Simulation summary

Rb5H3Cl2 [#12] / r2SCAN / mean electron mass: 0.70 electron masses
beta-As2Te3 [#166], 2D form, 2-layer / HISS+SOC / mean electron mass: 0.14 electron masses
EuBa3H4Cl4 [#107] / HSE06 / mean electron mass: 0.54 electron masses
GaB4As5 [#44] / HSE06 (remark: doubtful) / mean electron mass: 0.28 electron masses
InGaSeTe [P63mc] / MS1 / mean electron mass: 0.12 electron masses
Pb3CdS2Se2 [R-3m] / LDA (remark: doubtful) / mean electron mass: 0.21 electron masses
Cd2Mg6KRbP6 [#42] / r2SCAN / mean electron mass: 0.40 electron masses
K2FrAs [#225] / r²SCAN+D4 / mean electron mass: 0.14 electron masses
TiCdNa2O4 [#82] / LDA / mean electron mass: 0.68 electron masses
SrPdF6 [R-3m] / WC (remark: doubtful) / mean electron mass: 1.60 electron masses
Mo2W3S5Se5 [#8], 2D form, 2-layer / rVV10 / mean electron mass: 0.49 electron masses
SnSe [#11], 2D form, 2-layer / PBEsol (remark: doubtful: the cells may differ in a second way, such as a distortion that only some of them made, so their differences needn't come from the stated change) / mean electron mass: 0.17 electron masses